r²SCAN run on SrZn₂ in Imma finished: resistivity rise at 300 K = 0.34 % per K, resistivity at 77 K = 9.8 μΩ cm, resistivity of 8nm wire along best of three axes at 300 K = 68 μΩ cm, current weighted mean free path at 300 K = 5.1 nm, Drude lifetime at 300 K = 7.5 fs, electronic thermal conductivity by Wiedemann Franz at 300 K = 16 W/(m K)
PBEsol+SOC run on YIrAl₅ in P4/mmm finished: resistivity rise at 300 K = 0.38 % per K, resistivity at 77 K = 1.7 μΩ cm, resistivity of 8nm wire along best of three axes at 300 K = 23 μΩ cm, current weighted mean free path at 300 K = 14 nm, Drude lifetime at 300 K = 18 fs, electronic thermal conductivity by Wiedemann Franz at 300 K = 55 W/(m K)
r²SCAN run on Nb₅S₄ in I4/m finished: resistivity rise at 300 K = 0.37 % per K, resistivity at 77 K = 15 μΩ cm, resistivity of 8nm wire along best of three axes at 300 K = 90 μΩ cm, current weighted mean free path at 300 K = 2.6 nm, Drude lifetime at 300 K = 5.1 fs, electronic thermal conductivity by Wiedemann Franz at 300 K = 7.2 W/(m K)
r²SCAN run on TiAs in P6₃/mmc finished: resistivity rise at 300 K = 0.39 % per K, resistivity at 77 K = 4.0 μΩ cm, resistivity of 8nm wire along best of three axes at 300 K = 54 μΩ cm, current weighted mean free path at 300 K = 6.7 nm, Drude lifetime at 300 K = 20 fs, electronic thermal conductivity by Wiedemann Franz at 300 K = 20 W/(m K)
r²SCAN run on tr3-CaSi₂ finished: resistivity rise at 300 K = 0.41 % per K, resistivity at 77 K = 3.5 μΩ cm, resistivity of 8nm wire along best of three axes at 300 K = 61 μΩ cm, current weighted mean free path at 300 K = 14 nm, Drude lifetime at 300 K = 27 fs, electronic thermal conductivity by Wiedemann Franz at 300 K = 17 W/(m K)
r²SCAN run on ZrTi₂Ni₉ in R-3m finished: resistivity rise at 300 K = 0.39 % per K, resistivity at 77 K = 2.4 μΩ cm, resistivity of 8nm wire along best of three axes at 300 K = 59 μΩ cm, current weighted mean free path at 300 K = 37 nm, Drude lifetime at 300 K = 55 fs, electronic thermal conductivity by Wiedemann Franz at 300 K = 33 W/(m K)
r²SCAN run on Nb15Ru in Pm-3m finished: resistivity rise at 300 K = 0.36 % per K, resistivity at 77 K = 3.4 μΩ cm, resistivity of 8nm wire along best of three axes at 300 K = 31 μΩ cm, current weighted mean free path at 300 K = 3.2 nm, Drude lifetime at 300 K = 4.5 fs, electronic thermal conductivity by Wiedemann Franz at 300 K = 34 W/(m K)
r²SCAN run on Ba₂NiSi₃ in P-62m finished: resistivity rise at 300 K = 0.37 % per K, resistivity at 77 K = 9.0 μΩ cm, resistivity of 8nm wire along best of three axes at 300 K = 24 μΩ cm, current weighted mean free path at 300 K = 5.1 nm, Drude lifetime at 300 K = 13 fs, electronic thermal conductivity by Wiedemann Franz at 300 K = 14 W/(m K)
r²SCAN run on Cu₃Si in Cmmm finished: resistivity rise at 300 K = 0.37 % per K, resistivity at 77 K = 0.95 μΩ cm, resistivity of 8nm wire along best of three axes at 300 K = 13 μΩ cm, current weighted mean free path at 300 K = 13 nm, Drude lifetime at 300 K = 12 fs, electronic thermal conductivity by Wiedemann Franz at 300 K = 110 W/(m K)
r²SCAN run on Y3RhIn5 in P-62m finished: resistivity rise at 300 K = 0.35 % per K, resistivity at 77 K = 5.0 μΩ cm, resistivity of 8nm wire along best of three axes at 300 K = 54 μΩ cm, current weighted mean free path at 300 K = 11 nm, Drude lifetime at 300 K = 19 fs, electronic thermal conductivity by Wiedemann Franz at 300 K = 27 W/(m K)
r²SCAN run on hcp Os finished: resistivity rise at 300 K = 0.37 % per K, resistivity at 77 K = 0.96 μΩ cm, resistivity of 8nm wire along best of three axes at 300 K = 8.6 μΩ cm, current weighted mean free path at 300 K = 8.3 nm, Drude lifetime at 300 K = 9.1 fs, electronic thermal conductivity by Wiedemann Franz at 300 K = 100 W/(m K)
r²SCAN run on TmNiGa in Pnma finished: resistivity rise at 300 K = 0.35 % per K, resistivity at 77 K = 8.0 μΩ cm, resistivity of 8nm wire along best of three axes at 300 K = 43 μΩ cm, current weighted mean free path at 300 K = 4.2 nm, Drude lifetime at 300 K = 8.6 fs, electronic thermal conductivity by Wiedemann Franz at 300 K = 18 W/(m K)
r²SCAN run on spinel CuRh₂S₄ finished: resistivity rise at 300 K = 0.37 % per K, resistivity at 77 K = 31 μΩ cm, resistivity of 8nm wire along best of three axes at 300 K = 230 μΩ cm, current weighted mean free path at 300 K = 1.4 nm, Drude lifetime at 300 K = 6.6 fs, electronic thermal conductivity by Wiedemann Franz at 300 K = 3.5 W/(m K)
r²SCAN run on TiO in P-62m finished: resistivity rise at 300 K = 0.45 % per K, resistivity at 77 K = 1.7 μΩ cm, resistivity of 8nm wire along best of three axes at 300 K = 68 μΩ cm, current weighted mean free path at 300 K = 24 nm, Drude lifetime at 300 K = 53 fs, electronic thermal conductivity by Wiedemann Franz at 300 K = 29 W/(m K)
r²SCAN run on D019 MoRh3 in P63/mmc finished: resistivity rise at 300 K = 0.37 % per K, resistivity at 77 K = 2.4 μΩ cm, resistivity of 8nm wire along best of three axes at 300 K = 27 μΩ cm, current weighted mean free path at 300 K = 6.2 nm, Drude lifetime at 300 K = 10 fs, electronic thermal conductivity by Wiedemann Franz at 300 K = 37 W/(m K)
PBEsol+SOC run on La₃RhIn₃Sn₂ in P-62m finished: resistivity rise at 300 K = 0.35 % per K, resistivity at 77 K = 8.6 μΩ cm, resistivity of 8nm wire along best of three axes at 300 K = 58 μΩ cm, current weighted mean free path at 300 K = 8.9 nm, Drude lifetime at 300 K = 19 fs, electronic thermal conductivity by Wiedemann Franz at 300 K = 16 W/(m K)
r²SCAN run on Ni₃PtSi₄ in P2₁/m finished: resistivity rise at 300 K = 0.38 % per K, resistivity at 77 K = 2.2 μΩ cm, resistivity of 8nm wire along best of three axes at 300 K = 22 μΩ cm, current weighted mean free path at 300 K = 9.4 nm, Drude lifetime at 300 K = 14 fs, electronic thermal conductivity by Wiedemann Franz at 300 K = 44 W/(m K)
r²SCAN run on ordered Ba₀.₅Ca₀.₅Ag₂ in P6/mmm finished: resistivity rise at 300 K = 0.34 % per K, resistivity at 77 K = 3.1 μΩ cm, resistivity of 8nm wire along best of three axes at 300 K = 24 μΩ cm, current weighted mean free path at 300 K = 16 nm, Drude lifetime at 300 K = 20 fs, electronic thermal conductivity by Wiedemann Franz at 300 K = 53 W/(m K)
PBEsol+SOC run on hexagonal TaB₂ finished: resistivity rise at 300 K = 0.42 % per K, resistivity at 77 K = 1.4 μΩ cm, resistivity of 8nm wire along best of three axes at 300 K = 17 μΩ cm, current weighted mean free path at 300 K = 6.3 nm, Drude lifetime at 300 K = 5.9 fs, electronic thermal conductivity by Wiedemann Franz at 300 K = 70 W/(m K)
r²SCAN run on AuCu3-type LaSn₃ finished: resistivity rise at 300 K = 0.34 % per K, resistivity at 77 K = 6.0 μΩ cm, resistivity of 8nm wire along best of three axes at 300 K = 39 μΩ cm, current weighted mean free path at 300 K = 4.0 nm, Drude lifetime at 300 K = 3.5 fs, electronic thermal conductivity by Wiedemann Franz at 300 K = 28 W/(m K)
r²SCAN run on Sc₃TlB in Pm-3m finished: resistivity rise at 300 K = 0.40 % per K, resistivity at 77 K = 12 μΩ cm, resistivity of 8nm wire along best of three axes at 300 K = 110 μΩ cm, current weighted mean free path at 300 K = 3.0 nm, Drude lifetime at 300 K = 7.3 fs, electronic thermal conductivity by Wiedemann Franz at 300 K = 9.1 W/(m K)
PBEsol+SOC run on La₃Pt₂CuIn₃ in P-62m finished: resistivity rise at 300 K = 0.34 % per K, resistivity at 77 K = 8.7 μΩ cm, resistivity of 8nm wire along best of three axes at 300 K = 28 μΩ cm, current weighted mean free path at 300 K = 5.6 nm, Drude lifetime at 300 K = 11 fs, electronic thermal conductivity by Wiedemann Franz at 300 K = 17 W/(m K)
r²SCAN run on InBi in P4/nmm finished: resistivity rise at 300 K = 0.34 % per K, resistivity at 77 K = 11 μΩ cm, resistivity of 8nm wire along best of three axes at 300 K = 66 μΩ cm, current weighted mean free path at 300 K = 9.1 nm, Drude lifetime at 300 K = 9.5 fs, electronic thermal conductivity by Wiedemann Franz at 300 K = 15 W/(m K)
r²SCAN run on Heusler Ni₂ZrSn finished: resistivity rise at 300 K = 0.34 % per K, resistivity at 77 K = 12 μΩ cm, resistivity of 8nm wire along best of three axes at 300 K = 70 μΩ cm, current weighted mean free path at 300 K = 2.8 nm, Drude lifetime at 300 K = 5.5 fs, electronic thermal conductivity by Wiedemann Franz at 300 K = 13 W/(m K)